Calculated properties

reaction Ir(C2H4)2(acac)* + O* → Ir(CH3C(O)CC(CH3)O)(C2H4)2* + OH* on Ir(111), acac: acetylacetonate
functional: r²SCAN+rVV10//rev-vdW-DF2
remark: this method puts whole depositions too far uphill
ΔEr (each adsorbed species calculated separately): -0.22 eV

CH3I adsorbed on Si/Ti-terminated Ti5Si3(0001)
functional: detailed balance with unit sticking on rev-vdW-DF2
remark: this method missed its lab check on binding energies; the program warned about an electronic state; some starts fell apart, so it may be short-lived
log10 of the rate constant for desorption in s⁻¹ at 200 °C: 2.3
log10 of the rate constant for desorption in s⁻¹ at 300 °C: 4.4
log10 of the rate constant for desorption in s⁻¹ at 400 °C: 5.9

polar orthorhombic (Pca21) Hf0.25Zr0.75O2 with Ge on 6.25% of the cation sites, stress-free, one quasi-random Zr23Hf7Ge2O64 cell, single domain, axis 1 the long one and 3 along the polarization as counted from fluorite
functional: r²SCAN+rVV10
remark: not checked against measurements
elastic modulus C11: 313 GPa
elastic modulus C22: 380 GPa
elastic modulus C33: 385 GPa
elastic modulus C23: 132 GPa
elastic modulus C13: 96 GPa
elastic modulus C12: 121 GPa

amorphous Si3N4 with 4.3 NH2 and 4.3 NH per 100 Å² of surface, reaction N-H* + MoO2Cl2 → N-MoO2Cl* + HCl at a full inhibitor layer of butylamine (bound by BuNH2 → C4H11N*; 1.7 per nm²), 1.16 nm² periodic slab model
functional: rev-vdW-DF2//r²SCAN+rVV10
remark: not checked against measurements; its edge-sharing tetrahedra may be unusually reactive; one patch of a glass that a learned potential made; the separated products may be too high; the slab has a lower form
E(separated products) − E(separated reactants): -0.14 eV